DFT results

| crystal | space group | system | theory | remark | Q_int (equilibrium, W-rich, from the most stable site) [eV] | Q_int (equilibrium, C-rich, from the most stable site) [eV] |
|---|---|---|---|---|---|---|
| W2C | P-31m, No. 162 | Al in solid solution, chemical potentials bounded by the elemental phases or spontaneous vacancy formation, competing compounds not considered | PBEsol on r2SCAN geometries | not checked against measurements | 5.48 | 5.58 |